Simulation summary

| crystal | space group | case | theory | remark | ²⁹Si Fermi contact term [MHz] | anisotropic ²⁹Si hyperfine constant b (A∥ = a + 2b) [MHz] |
|---|---|---|---|---|---|---|
| 4H-SiC | P63mc | Al on Si's site next to Be on Si's site, 4H polytype, charge -1, spin 1, on the hexagonal site of Si and the hexagonal site of Si, about C1 symmetry, nucleus: Si with 4 C at 1.84 to 1.90 Å, 1.87 Å from the atom with the most spin | DD-PBE0 on HSE06 geometries | the ground state is unsure; the isotropic part lacks core polarization | 11.7 | -0.48 |
| alpha-quartz silicon dioxide | P3221, No. 154 | Zr atom occupying a Si lattice site paired with a Zr atom occupying a Si lattice site (Zr_Si–Zr_Si), charge +1, spin 1/2, about C1 symmetry, nucleus: Si with 4 O at 1.59 to 1.63 Å, 3.5 Å from the atom with the most spin | PBEsol on HSE06 geometries | the isotropic part lacks core polarization | 5.39 | -0.48 |
| sinoite (disilicon dinitride oxide) | - | vanadium atom occupying a Si lattice site, charge -2, spin 3/2, about C1 symmetry, nucleus: Si with 1 O at 1.64 Å and 3 N at 1.65 to 1.76 Å, 3.28 Å from the atom with the most spin | r2SCAN on HSE06 geometries | the isotropic part lacks core polarization | -18.0 | -0.67 |
| diamond cubic Si | Fd-3m | In on Si's site next to Te on Si's site, charge 0, spin 1/2, about C3v symmetry, nucleus: Si with 4 Si at 2.35 to 2.36 Å, 5.77 Å from the atom with the most spin, mean of 6 alike | r2SCAN on HSE06 geometries | the cell is far too small for this state; the isotropic part lacks core polarization | -21.2 | -0.39 |
| zinc-blende Si0.5Ge0.5 | - | interstitial O atom paired with an interstitial F atom (O_i–F_i), an ordered alloy, charge 0, spin 1/2, about Cs symmetry, nucleus: Si with 4 Ge at 2.38 to 2.40 Å, 2.38 Å from the atom with the most spin | PBEsol on HSE06 geometries | this charge is never the stable one; sensitive to the k-mesh; the isotropic part lacks core polarization | -15.4 | -3.12 |
| beta-silicon nitride | - | Ag atom occupying a Si lattice site (Ag_Si), charge -2, spin 1/2, about Cs symmetry, nucleus: Si with 4 N at 1.67 to 1.74 Å, 3.06 Å from the atom with the most spin | PBEsol on HSE06 geometries | the isotropic part lacks core polarization | 2.27 | -1.93 |
| h-boron nitride | P63/mmc, No. 194 | Si atom occupying a B lattice site paired with a Be atom occupying a B lattice site (Si_B–Be_B), at the measured lattice, charge +1, spin 1/2, about C1 symmetry, nucleus: Si with 4 N at 1.63 to 1.99 Å, part of the defect, 4.06 Å from the atom with the most spin | r2SCAN on HSE06 geometries | the isotropic part lacks core polarization | 2.71 | -0.17 |
| cubic yttria | - | interstitial H atom paired with a Si atom occupying an Y lattice site (H_i–Si_Y), charge +1, spin 1/2, on the Y site with 6 O at a mean 2.28 Å, about C1 symmetry, nucleus: Si with 3 O at 1.66 to 1.67 Å, part of the defect and with the most spin | HSE06 | this charge is never the stable one; the isotropic part lacks core polarization | -864 | -49.0 |